Computed values

At the HSE06 on r2SCAN geometries level, an O atom (bonded to 1 In and 2 Ga at 1.80 to 2.17 Å) in amorphous InGaZnO4 of low density (5.53 g/cm³) (defect-free, quenched sample 5) (remark: such values missed their lab check; a learned potential made the glass) shows a quadrupole coupling C_Q of ¹⁷O of 5.45 MHz.